First-principles data

With PBE0-D3(BJ)//ωB97X-D3(BJ), we obtain for an intermediate of the gas-phase reaction CoCp(CO)2 + Si(OH)(OSiH3)3 → Co(OH)(CO)2 + Si(OSiH3)3(cyclo[CHCHCHCHCH]) (singlet, with both the old and the new bonds, off the path; second reactant: a molecular model of a lone silanol; surface modeled: silica) (remark: not checked against measurements) a relative enthalpy at 298 K (vs. separated reactants) of 183.8 kJ/mol.
Calculations on an O atom (bonded to 2 In and 1 Ga at 1.93 to 2.20 Å) in amorphous InGaZnO4 (cooled at 3 K/ps) (defect-free, quenched sample 6) with LAK on r2SCAN geometries (remark: such values missed their lab check; a learned potential made the glass) yield a ¹⁷O C_Q of 3.53 MHz.
Calculations on Nb3 cluster on freestanding monolayer MoS2 with one in 16 top S atoms missing (lowest-lying isomer found, unreacted with the support) with r2SCAN+rVV10 (remark: this method missed its lab check; each separated part has a vacancy of its own; rests on an intact structure that is metastable against reacting with the surface; the flat form isn't level) yield an Eb/n relative to isolated adatoms (positive = attractive) of -0.77 eV and a dissociation energy for loss of one atom as an isolated adatom of -1.24 eV.
Calculations on the band of the Si-O stretch of OH bonded to Ru and Si (mixed with the bend of CH bonded to two C and Ru; one mode per cell) at the reacting site before the step O-Ru(C5H5)* + H2O + H2O → O-Ru(OH)* + CpH + H2O (earlier: RuCp2 binds at O-H and loses Cp as CpH) on Q³ α-cristobalite SiO2(101) surface (4.9 SiOH nm⁻²) (supercell cross-section 1.6 nm²) with r2SCAN+rVV10 (remark: not checked against measurements) yield an integrated IR absorption intensity per cell, polarised along the surface normal of 60 km/mol.